Simulation summary

Q: What does transition-state theory on HSE06-D3(BJ)//r2SCAN+rVV10 give for the reaction O-H* + Ru(EtCp)2 → O-Ru(EtCp)* + EtCpH (Ru(EtCp)2 = bis(ethylcyclopentadienyl)ruthenium) on β-Si3N4(0001) with 6.0 OH and 6.0 NH per nm² (1.50 nm² cell, gas at 10 Pa) (remark: r2SCAN+rVV10 missed its lab check on sticking probabilities; the slab has a lower form)?
A: The Arrhenius activation energy of the reaction from the adsorbed state (250 °C) is 1.89 eV, the log10 of the rate constant of the reaction from the adsorbed state in s⁻¹ (250 °C) is -5.6, the log10 of the reverse rate constant in s⁻¹ (250 °C) is 12.1 and the log10 of the reaction probability per collision (250 °C) is -18.2.

Task: estimate the transition-state theory on HSE06-D3(BJ)//r2SCAN+rVV10 result for the reaction O-H* + Ru(EtCp)2 → O-Ru(EtCp)* + EtCpH (Ru(EtCp)2 = bis(ethylcyclopentadienyl)ruthenium) at a full inhibitor layer of ethanol (bound by EtOH + OH* → C2H5O* + H2O; 5.4 per nm²) on amorphous Al2O3 with 7.2 OH per nm² (1.11 nm² cell, gas at 10 Pa) (remark: not checked against measurements; a higher saddle may lie on the way; from a constrained structure, not a true saddle; one patch of a glass that a learned potential made; the slab has a lower form; with estimated vibrations).
Answer: Arrhenius activation energy of the reaction from the adsorbed state (250 °C) 4.71 eV, log10 of the rate constant of the reaction from the adsorbed state in s⁻¹ (250 °C) -33.5 and log10 of the reaction probability per collision (250 °C) -45.7

Q: What does transition-state theory on rev-vdW-DF2//r2SCAN+rVV10 give for the reaction Si(nBu)(OH)3 → C4H11O3Si* + H* (by O-H scission; Si(nBu)(OH)3 = butyltrihydroxysilane) on bare W(110) (1.13 nm² cell, gas at 10 Pa) (remark: this method missed its lab check on sticking probabilities; the adsorbed molecule has a nearly broken bond; with estimated vibrations)?
A: The Arrhenius activation energy of the reaction from the adsorbed state (250 °C) is 0.53 eV and the log10 of the rate constant of the reaction from the adsorbed state in s⁻¹ (250 °C) is 8.3.

Task: estimate the transition-state theory on optB88-vdW//r2SCAN+rVV10 result for the reaction [C2F3O2]* + MoO2Cl2 → Cl* + [C2F3O2]MoO2Cl* at a full inhibitor layer of CF3COOH (bound by CF3COOH → C2O2F3* + ½ H2; 5.6 per nm²) on clean (100)-oriented TiN surface (supercell area 1.78 nm², p_gas = 10 Pa) (remark: not checked against measurements; from a constrained structure, not a true saddle; with estimated vibrations).
Answer: Arrhenius activation energy of the reaction from the adsorbed state (400 °C) 3.54 eV, log10 of the rate constant of the reaction from the adsorbed state in s⁻¹ (400 °C) -15.9 and log10 of the reaction probability per collision (400 °C) -30.8

Task: estimate the transition-state theory on ωB97M-V//r2SCAN+rVV10 result for the reaction O-H* + Ru(EtCp)2 → O-Ru(EtCp)* + EtCpH (Ru(EtCp)2 = bis(ethylcyclopentadienyl)ruthenium) at a full inhibitor layer of trimethoxy(phenyl)silane (bound by SiPh(OMe)3 + H* → SiC8H11O2* + CH4O; 2.1 per nm²) on amorphous SiO2 with 4.1 OH per nm² (1.45 nm² cell, gas at 10 Pa) (remark: not checked against measurements; one patch of a glass that a learned potential made; the slab has a lower form; with estimated vibrations).
Answer: Arrhenius activation energy of the reaction from the adsorbed state (250 °C) 3.03 eV, log10 of the rate constant of the reaction from the adsorbed state in s⁻¹ (250 °C) -18.1, log10 of the reverse rate constant in s⁻¹ (250 °C) 4.2, Arrhenius activation energy of desorption of the gaseous product (250 °C) 0.50 eV, log10 of the rate constant of desorption of the gaseous product in s⁻¹ (250 °C) 12.9 and log10 of the reaction probability per collision (250 °C) -29.0

Q: What does transition-state theory on ωB97M-V//r2SCAN+rVV10 give for the reaction [C4H9S]* + Ru(tmm)(CO)3 → [C4H9S]Ru(tmm)(CO)2* + CO (Ru(tmm)(CO)3 = tricarbonyl(trimethylenemethane)ruthenium) at a full inhibitor layer of butanethiol (bound by BuSH + OH* → C4H9S* + H2O; 3.3 per nm²) on amorphous HfO2 with 6.7 OH/nm² (supercell area 1.19 nm², p_gas = 10 Pa) (remark: not checked against measurements; an unconfirmed saddle; one patch of a glass that a learned potential made; with estimated vibrations)?
A: The Arrhenius activation energy of the reaction from the adsorbed state (250 °C) is 1.61 eV, the log10 of the rate constant of the reaction from the adsorbed state in s⁻¹ (250 °C) is -1.8, the log10 of the reverse rate constant in s⁻¹ (250 °C) is 4.0 and the log10 of the reaction probability per collision (250 °C) is -12.9.

Q: What does transition-state theory on rev-vdW-DF2//r2SCAN+rVV10 give for the reaction O-H* + MoO2Cl2 → O-MoO2Cl* + HCl at a full inhibitor layer of butanethiol (bound by BuSH + OH* → C4H9S* + H2O; 3.0 per nm²), less one molecule per cell, on monoclinic ZrO2(-111), hydroxylated (4.5 bridging OH per nm²) (supercell area 1.33 nm², p_gas = 10 Pa) (remark: not checked against measurements; from a constrained structure, not a true saddle; the products lie above the transition state; with estimated vibrations)?
A: The Arrhenius activation energy of the reaction from the adsorbed state (400 °C) is 1.26 eV, the log10 of the rate constant of the reaction from the adsorbed state in s⁻¹ (400 °C) is 3.8 and the log10 of the reaction probability per collision (400 °C) is -0.7.

Q: What does transition-state theory on optB88-vdW//r2SCAN+rVV10 give for the reaction Mo(NMe2)4 → Mo(NMe2)3* + NMe2* (Mo(NMe2)4 = tetrakis(dimethylamido)molybdenum) at a full inhibitor layer of (dimethylamino)trimethylsilane (bound by SiMe3(NMe2) → SiC5H14N* + ½ H2; 2.0 per nm²), less one molecule per cell, on clean Mo(110) (supercell area 1.54 nm², p_gas = 10 Pa) (remark: not checked against measurements; with estimated vibrations)?
A: The Arrhenius activation energy of the reaction from the adsorbed state (250 °C) is 0.14 eV, the log10 of the rate constant of the reaction from the adsorbed state in s⁻¹ (250 °C) is 11.7, the log10 of the reverse rate constant in s⁻¹ (250 °C) is 6.9 and the log10 of the reaction probability per collision (250 °C) is 0.0.